bare β-Ga2O3(010), C atom (in C4F5; bonded to 2 F and C, and to Ga of the surface) of reacted hexafluorobutadiene (split into F (on Ga) and C4F5 (on Ga and O)), coverage 0.73 per nm² by HSE06 ΔSCF on r²SCAN+rVV10 geometries (remark: its lab check passed, but had no case like this; the surface is metastable, as it has a lower form; other products may be lower) → EB(C 1s) (adsorbate-free surface E_vac = 0, calibrated to one experimental line) 294.00 eV
NH2- and NH-covered beta-phase Si3N4(10-10) (4.5 and 4.5 per nm², respectively), C atom (bonded to 2 H, C and Zn; one of 2 alike) of intact adsorbed ZnEt2, coverage 0.76 per nm² by HSE06 ΔSCF on r²SCAN+rVV10 geometries (remark: its lab check passed, but had no case like this) → EB(C 1s) (adsorbate-free surface E_vac = 0, calibrated to one experimental line) 287.64 eV
bare, unpassivated (-111) surface of the monoclinic polymorph of ZrO2, C atom (in C2H5; bonded to 3 H and C) of the adsorbed product of the step ZnEt* → Zn* + Et* (earlier: ZnEt2 dissociates at its bond to Et), coverage 0.75 per nm² by HSE06 ΔSCF on r²SCAN+rVV10 geometries (remark: its lab check passed, but had no case like this; the product may have lower forms) → EB(C 1s) (adsorbate-free surface E_vac = 0, calibrated to one experimental line) 289.38 eV
dehydrated a-SiO2 (strained, exposed Si sites, 1.4 free OH nm⁻²), C atom (bonded to 2 H, O and C; one of 4 alike) of intact adsorbed Si(OEt)4, coverage 0.69 per nm² by HSE06 ΔSCF on r²SCAN+rVV10 geometries (remark: its lab check passed, but had no case like this; one small patch, and a learned potential made the glass; the surface is metastable, as it has a lower form; at best metastable, as a reacted form is lower) → EB(C 1s) (adsorbate-free surface E_vac = 0, calibrated to one experimental line) 292.45 eV